## CdO in Pm-3m, at 3 GPa
r2SCAN-L results
average DOS within approximately ±0.2 eV of the Fermi level: 0.327 states/eV per atom
average v<sub>F</sub>: 1.420 10⁵ m/s

## Cu6TaVTe8 in P-4m2, +1% biaxial strain in the (110) plane
vdW-DF2 results
calculated band gap E<sub>g</sub>: 0.66 eV

## Au3 B2 Yb1 in P6/mmm
MACE-MPA-0 (machine-learned potential) results
remark: doubtful: it relaxed to a cell whose proportions differ from the given one's by over 8%
elastic stiffness constant C<sub>44</sub>: 44.70 GPa
ν<sub>VRH</sub>: 0.403
v<sub>L</sub> (polycrystal): 3.327 km s⁻¹
polycrystalline transverse sound velocity: 1.339 km s⁻¹
Debye temperature (elastic): 178.9 K

## cesium hexafluoroiodate(V) in R-3m
mBJ results
median photon energy of the optical transitions: 9.620 eV